First-principles data

amorphous InGaZnO4, O atom (bonded to 1 In, 1 Ga and 1 Zn; 3.45 Å from the defect) at an O vacancy (charge 0; the missing O was bonded to 2 In and 2 Zn; nearest metals In at 1.4 Å, Zn at 1.8 Å, In at 2.4 Å, Zn at 2.8 Å and In at 3.8 Å) / LAK on r2SCAN geometries (remark: such values missed their lab check; a learned potential made the glass) / C_Q(¹⁷O) 5.35 MHz